Simulation summary

According to HSE, YBiO2Se (Cmcm) (+1.2% biaxial strain in the (100) plane) has a calculated smallest direct gap of 2.708 eV, a hole mass (harmonic mean over directions) of 0.563 m_e, an energy relative to the unstrained cell of 2.628 meV/atom and a mean in-plane stress, positive in tension of 1.939 GPa.

At the TM level, Ga2S2Te (R-3m) (-1% biaxial strain in the (0001) plane) shows a density of states within about 0.2 eV of the Fermi level of 0.230 states/eV per atom.

At the vdW-DF3-opt1 level, Li3MgRu4Zn4 (No. 8) shows a volume of 13.3 Å³/atom.

At the r²SCAN level, FeIr4La2Sn3 (No. 115) shows a volume of 21.1 Å³/atom.